CaMnB4 [Cmmm]; DFT-r2SCAN; DOS(EF): 0.12 per eV per atom
MnIF [P21/c]; r2SCAN+U+rVV10; volume: 23.9 Å3/atom
Li2NbCl6 [Pnnm]; DFT-r2SCAN; calculated bandgap: 0.54 eV
Tl3MnIn3Br8 [R-3m]; r2SCAN+U+rVV10; abs(m_spin) on Mn (SOC): 4.59 Bohr magnetons
Li2UI6 [P-31c]; r2SCAN+rVV10; electron eff. mass (ab plane): 19 mₑ
C12H30I4N2 [C2/m]; r2SCAN+rVV10; E_above_hull: 84 meV per atom; cohesion energy: 3.90 eV per atom; calculated density: 2.21 g/cc; spin-orbit-corrected formation energy per atom: -0.189 eV per atom
Rb2Be2Si2O7 [Pnn2]; DFT-r2SCAN; average partial charge on rubidium by Bader partitioning: 0.88 e; average partial charge on beryllium by Bader partitioning: 1.76 e; average partial charge on silicon by Bader partitioning: 3.34 e; average partial charge on oxygen by Bader partitioning: -1.71 e
Ba2PtZrO6 [Fm-3m]; DFT-r2SCAN; modulus of rigidity: 97.1 GPa; modulus of elasticity: 246 GPa; Poisson's ratio σ: 0.27; calculated density: 7.88 g/cc; bulk modulus: 174 GPa; universal anisotropy: 0.21
SrIrPtGe2 [P4/nmm]; DFT-r2SCAN (remark: metallic, and in good metals electrons carry most of the heat); Pugh's ratio B/G: 2.28; compressional wave velocity: 4.25 km/s; sound velocity vT (shear mode): 2.23 km/s; Debye sound velocity vD: 2.50 km/s; characteristic Debye temperature Θ: 278 K; κL,min: 0.68 W m⁻¹ K⁻¹
Fr2KAt3 [P-3m1]; DFT-HSE06; calculated bandgap: 3.75 eV
Dy2Mn12P7 [P-6]; DFT-r2SCAN; NN Mn–P separation: 2.30 angstrom; NN Dy–P separation: 2.87 angstrom
Ni2FeS4 [Fd-3m]; DFT-HSE06; calculated bandgap: 0.00 eV